First-principles data

r2SCAN+rVV10 run on (0001) face of ruthenium with 25% of its hcp hollows filled by oxygen in a 2×2 superstructure, I atom (bonded to C, and to Ru of the surface) of intact adsorbed EtI, coverage 0.99 × 10¹⁴ cm⁻² finished: bond distance R(I–C) = 2.20 angstrom, adsorbate–substrate bond distance d(I–Ru) = 2.71 angstrom, vertical offset Δz from the highest non-H atom of the pre-adsorption surface = 1.5 angstrom